GaPdZr in P6_3/mmc | r²SCAN | lattice constant a: 4.512 Å | lattice constant c: 5.785 Å | density: 8.708 g/cm³ | mean distance to the nearest neighbour: 2.701 Å | mean distance from Pd to its 11 nearest neighbours: 2.861 Å